With r2SCAN+SOC, we obtain for příbramite (CuSbSe2) a SOC-induced valence-band spin splitting of 0.00 meV, a valence-band spin-splitting coefficient α of 0.00 eV Å, a conduction band spin-splitting energy of 0.00 meV and a spin-splitting parameter α of the conduction band of 0.00 eV Å.

With r2SCAN+SOC, we obtain for Rb2GeSi3O9 (space group P63/m) a SOC-induced valence-band spin splitting of 0.00 meV, a valence-band spin-splitting coefficient α of 0.00 eV Å, a conduction band spin-splitting energy of 0.00 meV and a spin-splitting parameter α of the conduction band of 0.00 eV Å.

Calculations on Cd5ZnBr12 (space group C2/m) with r2SCAN+SOC yield a SOC-induced valence-band spin splitting of 0.00 meV, a valence-band spin-splitting coefficient α of 0.00 eV Å, a conduction band spin-splitting energy of 0.00 meV and a spin-splitting parameter α of the conduction band of 0.00 eV Å.

With r2SCAN+SOC, we obtain for RbBe2(BO3)F2 (space group R-3c) a SOC-induced valence-band spin splitting of 0.00 meV, a valence-band spin-splitting coefficient α of 0.00 eV Å, a conduction band spin-splitting energy of 0.00 meV and a spin-splitting parameter α of the conduction band of 0.00 eV Å.

With r2SCAN+SOC, we obtain for C8H12BClN4Se2Zn (space group P-1) a SOC-induced valence-band spin splitting of 0.00 meV, a valence-band spin-splitting coefficient α of 0.00 eV Å, a conduction band spin-splitting energy of 0.00 meV and a spin-splitting parameter α of the conduction band of 0.00 eV Å.

Calculations on Na2Tl3Br5 (space group C2/m) with r2SCAN+SOC yield a SOC-induced valence-band spin splitting of 0.00 meV, a valence-band spin-splitting coefficient α of 0.00 eV Å, a conduction band spin-splitting energy of 0.00 meV and a spin-splitting parameter α of the conduction band of 0.00 eV Å.

With r2SCAN+SOC, we obtain for Rb2LiNbS4 (space group P-1) a SOC-induced valence-band spin splitting of 0.00 meV, a valence-band spin-splitting coefficient α of 0.00 eV Å, a conduction band spin-splitting energy of 0.00 meV and a spin-splitting parameter α of the conduction band of 0.00 eV Å.

Calculations on RaMg2H6 (space group P4/mmm) with r2SCAN+SOC yield a SOC-induced valence-band spin splitting of 0.00 meV, a valence-band spin-splitting coefficient α of 0.00 eV Å, a conduction band spin-splitting energy of 0.00 meV and a spin-splitting parameter α of the conduction band of 0.00 eV Å.

Calculations on C10H4O2S2 (space group P21/c) with r2SCAN+SOC yield a SOC-induced valence-band spin splitting of 0.00 meV, a valence-band spin-splitting coefficient α of 0.00 eV Å, a conduction band spin-splitting energy of 0.00 meV and a spin-splitting parameter α of the conduction band of 0.00 eV Å.

Calculations on C13H9N2O3ReS (space group P-1) with r2SCAN+SOC yield a SOC-induced valence-band spin splitting of 0.00 meV, a valence-band spin-splitting coefficient α of 0.00 eV Å, a conduction band spin-splitting energy of 0.00 meV and a spin-splitting parameter α of the conduction band of 0.00 eV Å.

Calculations on CsYSnI6 (space group P312) with r2SCAN+SOC yield a SOC-induced valence-band spin splitting of 120 meV and a conduction band spin-splitting energy of 150 meV.

With r2SCAN+SOC, we obtain for ZrTiO4 (space group I41md) a SOC-induced valence-band spin splitting of 0.00 meV, a conduction band spin-splitting energy of 0.00 meV and a spin-splitting parameter α of the conduction band of 0.08 eV Å.

Calculations on C12H10CdN2O8 (space group P2/c) with r2SCAN+SOC yield a SOC-induced valence-band spin splitting of 0.00 meV, a valence-band spin-splitting coefficient α of 0.00 eV Å, a conduction band spin-splitting energy of 0.00 meV and a spin-splitting parameter α of the conduction band of 0.00 eV Å.

Calculations on LiTeO2Br (space group P21/m) with r2SCAN+SOC yield a SOC-induced valence-band spin splitting of 0.00 meV, a valence-band spin-splitting coefficient α of 0.00 eV Å, a conduction band spin-splitting energy of 0.00 meV and a spin-splitting parameter α of the conduction band of 0.00 eV Å.

Calculations on KAgSe (space group P63/mmc) with r2SCAN+SOC yield a SOC-induced valence-band spin splitting of 0.00 meV, a valence-band spin-splitting coefficient α of 0.00 eV Å, a conduction band spin-splitting energy of 0.00 meV and a spin-splitting parameter α of the conduction band of 0.00 eV Å.

Calculations on C13H28N2O13 (space group P1) with r2SCAN+SOC yield a SOC-induced valence-band spin splitting of 0.00 meV and a conduction band spin-splitting energy of 0.00 meV.

With r2SCAN+SOC, we obtain for Ba2YInO5 (space group Cmc21) a SOC-induced valence-band spin splitting of 0.00 meV and a conduction band spin-splitting energy of 0.00 meV.

Calculations on KCd2P3O10 (space group P21/m) with r2SCAN+SOC yield a SOC-induced valence-band spin splitting of 0.00 meV, a valence-band spin-splitting coefficient α of 0.00 eV Å, a conduction band spin-splitting energy of 0.00 meV and a spin-splitting parameter α of the conduction band of 0.00 eV Å.

Calculations on Li3ScI6 (space group C2) with r2SCAN+SOC yield a SOC-induced valence-band spin splitting of 0.00 meV and a conduction band spin-splitting energy of 0.00 meV.

With r2SCAN+SOC, we obtain for NaBi2ScO6 (space group R3) a SOC-induced valence-band spin splitting of 5 meV and a conduction band spin-splitting energy of 0.00 meV.

Calculations on Na2HgSnCl6 (space group R3) with r2SCAN+SOC yield a SOC-induced valence-band spin splitting of 3 meV, a valence-band spin-splitting coefficient α of 0.05 eV Å, a conduction band spin-splitting energy of 0.00 meV and a spin-splitting parameter α of the conduction band of 0.05 eV Å.

Calculations on NaHSeO4 (space group P21/c) with r2SCAN+SOC yield a SOC-induced valence-band spin splitting of 0.00 meV, a valence-band spin-splitting coefficient α of 0.00 eV Å, a conduction band spin-splitting energy of 0.00 meV and a spin-splitting parameter α of the conduction band of 0.00 eV Å.

Calculations on SrGeAs2 (space group I-42d) with r2SCAN+SOC yield a SOC-induced valence-band spin splitting of 0.00 meV, a valence-band spin-splitting coefficient α of 0.15 eV Å and a conduction band spin-splitting energy of 24 meV.

Calculations on Sc2P3N7 (space group P-421m) with r2SCAN+SOC yield a SOC-induced valence-band spin splitting of 0.00 meV and a conduction band spin-splitting energy of 0.00 meV.

With r2SCAN+SOC, we obtain for YNpO4(OH)2 (space group P-1) a SOC-induced valence-band spin splitting of 0.00 meV, a valence-band spin-splitting coefficient α of 0.00 eV Å, a conduction band spin-splitting energy of 0.00 meV and a spin-splitting parameter α of the conduction band of 0.00 eV Å.

With r2SCAN+SOC, we obtain for Sr8AuBi5 (space group I-4) a SOC-induced valence-band spin splitting of 16 meV, a valence-band spin-splitting coefficient α of 0.23 eV Å and a conduction band spin-splitting energy of 370 meV.

Calculations on C12H20BPSi (space group P21) with r2SCAN+SOC yield a SOC-induced valence-band spin splitting of 0.00 meV and a conduction band spin-splitting energy of 0.00 meV.

With r2SCAN+SOC, we obtain for Ag2TeSe2S (space group Cc) a SOC-induced valence-band spin splitting of 0.00 meV, a valence-band spin-splitting coefficient α of 0.21 eV Å, a conduction band spin-splitting energy of 36 meV and a spin-splitting parameter α of the conduction band of 0.52 eV Å.

With r2SCAN+SOC, we obtain for C15H10N4O2 (space group P-1) a SOC-induced valence-band spin splitting of 0.00 meV, a valence-band spin-splitting coefficient α of 0.00 eV Å, a conduction band spin-splitting energy of 0.00 meV and a spin-splitting parameter α of the conduction band of 0.00 eV Å.

Calculations on AgMgGaF6 (space group P-31c) with r2SCAN+SOC yield a SOC-induced valence-band spin splitting of 0.00 meV, a valence-band spin-splitting coefficient α of 0.00 eV Å, a conduction band spin-splitting energy of 0.00 meV and a spin-splitting parameter α of the conduction band of 0.00 eV Å.

Calculations on CeSe2Br2 (space group P-1) with r2SCAN+SOC yield a SOC-induced valence-band spin splitting of 0.00 meV, a valence-band spin-splitting coefficient α of 0.00 eV Å, a conduction band spin-splitting energy of 0.00 meV and a spin-splitting parameter α of the conduction band of 0.00 eV Å.

Calculations on Li2Ga7 (space group Cm) with r2SCAN+SOC yield a SOC-induced valence-band spin splitting of 0.00 meV, a valence-band spin-splitting coefficient α of 0.09 eV Å and a conduction band spin-splitting energy of 0.00 meV.